DFT results

NbMoSe4 [Pmma], sheet, 2 layers | rSCAN | density of states within about 0.2 eV of the Fermi energy: 0.620 states/eV per atom
rock salt HfC [Fm-3m], neutral missing C atom (v_C), supercell size: 32 atoms, chemical potential limit: C-rich | PET-MAD-S 1.6 (machine-learned potential) | formation enthalpy: 1.39 eV